Computed values

crystal, system, method, remark, "infrared intensity I⊥ (per cell, field perpendicular to the surface plane) [km/mol]"
α-cristobalite SiO2(101) surface with 4.9 single silanol groups per nm², "band of the Si-O stretch of O bonded to Al and Si (mixed with the Al-O stretch of O bonded to Al and Si; one mode per cell) at the reacting site after the step O-SiMe3* + Al2Me6 → O-Al2Me5* + SiMe4 (earlier: SiMe3(NMe2) binds at O-H and loses NMe2 as HNMe2), cell area 1.6 nm²", DFT (PBEsol), not checked against measurements; the product may have lower forms, 280
amorphous InGaZnO4 surface with 6.9 OH groups per nm², "band of the Ga-O stretch of OH bonded to Ga and Hf (one mode per cell) at the reacting site after the step O-H* + HfCl4 → O-HfCl3* + HCl, cell area 1.2 nm²", r2SCAN+rVV10, "not checked against measurements; one small patch, and a learned potential made the glass; the product may have lower forms", 17
hydroxylated (001) surface of monoclinic HfO2 with 7.6 bridging OH groups per nm², "band of the bend of OH bonded to two Hf (the 3rd highest in wavenumber of 4 such; 3 modes per cell) at the reacting site after the step O-H* + MoO2Cl2 → O-MoO2Cl* + HCl, cell area 1.1 nm²", DFT (PBEsol), not checked against measurements; the product may have lower forms, 0.5
hydrogen-terminated germanium (100)-(2×1) with one hydrogen atom at each end of every dimer, "band of the antisymmetric deformation of CH3 bonded to N (mixed with the antisymmetric deformation of CH3 bonded to C; scissor of CH2 bonded to C and N; the higher in wavenumber of 2 such; 4 modes per cell) at the reacting site after the step Ge-H* + Hf(NEtMe)4 → Ge-Hf(NEtMe)3* + HNEtMe, cell area 1.3 nm²", r2SCAN+rVV10, not checked against measurements; the product may have lower forms, 4.0